First-principles data

Hf2MnCo (space group Fm-3m); r²SCAN; unscreened plasma energy of free electrons 3.35 eV; lowest plasmon 18.91 eV; sunlight absorbed by an opaque piece 45 %; daylight through a 10 nm film 23 %; mean interband ε2 from 800 to 2500 nm 38